TaC in Fm-3m, interstitial N, under 1 bar each of NH3 and H2, if no compound forms
functional: PBEsol on rescaled r²SCAN geometries
remark: not checked against measurements
log10 of the solubility in N atoms per host atom (100 °C): -63.7
log10 of the solubility in N atoms per host atom (400 °C): -34.6
log10 of the solubility in N atoms per host atom (800 °C): -21.0